First-principles data

compound	case	functional	remark	result
gaseous Hf(vinyl)Cl3	name: trichloro(vinyl)hafnium	r2SCAN-D4//ωB97X-D3(BJ)	not checked against measurements	vertical ionisation energy (VIE) 10.17 eV; adiabatic ionization energy 9.24 eV; E(neutral) − E(anion) with both at the neutral equilibrium geometry 0.71 eV; adiabatic EA 0.93 eV; anion vertical detachment energy 1.81 eV
gaseous IrH3	name: iridium trihydride	PBE0-D3(BJ)//ωB97X-D3(BJ)	not checked against measurements; includes a large, rough spin-orbit shift	vertical ionisation energy (VIE) 8.93 eV
gaseous Al(OH)2	name: dihydroxoaluminium	r2SCAN-D4//ωB97X-D3(BJ)	not checked against measurements	vertical ionisation energy (VIE) 8.27 eV; E(neutral) − E(anion) with both at the neutral equilibrium geometry 0.96 eV; adiabatic EA 1.22 eV; anion vertical detachment energy 1.58 eV
gaseous CrOCl3	name: trichlorooxochromium	PBE0-D3(BJ)//ωB97X-D3(BJ)	not checked against measurements; the double hybrid and the other functionals disagree	vertical ionisation energy (VIE) 10.36 eV; adiabatic ionization energy 10.11 eV; anion vertical detachment energy 4.77 eV
gaseous SiClBr2I	name: dibromochloroiodosilane	ωB97M-V//ωB97X-D3(BJ)	-	vertical ionisation energy (VIE) 9.97 eV; adiabatic ionization energy 9.71 eV
gaseous GeBrI	name: bromoiodogermylene	CCSD(T)//ωB97X-D3(BJ)	-	vertical ionisation energy (VIE) 9.37 eV
gaseous BCpCl2	name: dichloro(cyclopentadienyl)borane	B2GP-PLYP-D3(BJ)//ωB97X-D3(BJ)	not checked against measurements	vertical ionisation energy (VIE) 8.72 eV; adiabatic ionization energy 8.42 eV; adiabatic EA 0.68 eV; anion vertical detachment energy 1.47 eV
gaseous GeEt4	name: tetraethylgermane	ωB97M-V//ωB97X-D3(BJ)	not checked against measurements	vertical ionisation energy (VIE) 9.30 eV; adiabatic ionization energy 8.33 eV
gaseous CCl2Br	name: bromodichloromethyl radical	r2SCAN-D4//ωB97X-D3(BJ)	not checked against measurements	vertical ionisation energy (VIE) 8.34 eV; E(neutral) − E(anion) with both at the neutral equilibrium geometry 0.64 eV; adiabatic EA 2.03 eV; anion vertical detachment energy 3.03 eV
gaseous ZrF4(NH3)	name: amminetetrafluorozirconium	ωB97M-V//ωB97X-D3(BJ)	not checked against measurements	vertical ionisation energy (VIE) 12.95 eV; adiabatic IE to a weakly bound cationic complex of fragments 10.43 eV
gaseous C2F3I	name: trifluoroiodoethylene	B2GP-PLYP-D3(BJ)//ωB97X-D3(BJ)	-	vertical ionisation energy (VIE) 9.45 eV; adiabatic ionization energy 9.20 eV
gaseous RuOF4	name: tetrafluorooxoruthenium	r2SCAN-D4//ωB97X-D3(BJ)	not checked against measurements	vertical ionisation energy (VIE) 11.37 eV; adiabatic ionization energy 11.29 eV; E(neutral) − E(anion) with both at the neutral equilibrium geometry 2.88 eV
gaseous RuCp(SiH3)(CO)2	name: dicarbonyl(cyclopentadienyl)(silyl)ruthenium	B2GP-PLYP-D3(BJ)//ωB97X-D3(BJ)	not checked against measurements	vertical ionisation energy (VIE) 8.50 eV; adiabatic ionization energy 8.00 eV; adiabatic EA 0.44 eV; anion vertical detachment energy 1.43 eV
gaseous InCl2(dmae)	name: dichloro(2-dimethylaminoethoxo)indium	B2GP-PLYP-D3(BJ)//ωB97X-D3(BJ)	not checked against measurements	vertical ionisation energy (VIE) 9.62 eV; adiabatic IE with rearrangement upon ionization 8.66 eV; adiabatic EA 1.17 eV; anion vertical detachment energy 2.42 eV
gaseous SiHMe(OEt)	name: ethoxohydrido(methyl)silicon	B2GP-PLYP-D3(BJ)//ωB97X-D3(BJ)	not checked against measurements	vertical ionisation energy (VIE) 7.46 eV; adiabatic ionization energy 6.28 eV; E(neutral) − E(anion) with both at the neutral equilibrium geometry 0.27 eV; adiabatic EA 0.94 eV; anion vertical detachment energy 1.69 eV
gaseous Mo(cod)(CO)3	name: tricarbonyl(1,5-cyclooctadiene)molybdenum	B2GP-PLYP-D3(BJ)//ωB97X-D3(BJ)	not checked against measurements	vertical ionisation energy (VIE) 7.30 eV; adiabatic ionization energy 7.10 eV; E(neutral) − E(anion) with both at the neutral equilibrium geometry 1.21 eV; adiabatic EA 1.45 eV; anion vertical detachment energy 1.77 eV